corundum-type Ta2Mg4O9, O interstitial by r2SCAN with HSE06 band edges (remark: further charges may be stable) -> (1+/2+) CTL above the VBM 0.49 eV, (1+/2+) CTL below the CBM 5.46 eV, (0/1+) CTL above the VBM 1.07 eV, (0/1+) CTL below the CBM 4.88 eV, (2−/0) CTL above the VBM 3.09 eV, (2−/0) CTL below the CBM 2.87 eV
Cu2CdSiSe3S (Cm), Mg on Cu's site by HSE06 (remark: further charges may be stable) -> (0/1+) CTL above the VBM 1.66 eV, (0/1+) CTL below the CBM 0.02 eV